Calculated properties

Calculations on β-Ga2O3 (C2/m) with Ta on 4.17% of the Ga sites (1.6×10²¹ cm⁻³) (periodic array of neutral dopants, site beside 6 O, at the undoped r2SCAN lattice, site symmetry m, no spin-orbit coupling) with DFT (r2SCAN) (remark: not checked against measurements) yield a mean position of the minority-spin Ta d resonance in the conduction band with respect to the valence band top of 5.24 eV, a bottom of the minority-spin tantalum d level in the conduction band above the valence band edge of 4.95 eV, an upper edge of the minority-spin Ta d resonance in the conduction band relative to the VBM of 5.57 eV, a degree of filling of the minority-spin tantalum d impurity level lying in the conduction band of 0.0 % and a fraction on the tantalum atom of the minority-spin Ta d level in the conduction band of 65 %.